Computed values

| Formula | Symmetry | Theory | Remark | ΔE_mix vs. Fm-3m PbSe and Fm-3m SnSe [meV atom⁻¹] |
|---|---|---|---|---|
| Sn3PbSe4 | Pm-3m | PBE | - | 5.241 |
| SnPbSe2 | #123 | PBEsol | doubtful: the cell and its end members may not have kept one structure | 7.423 |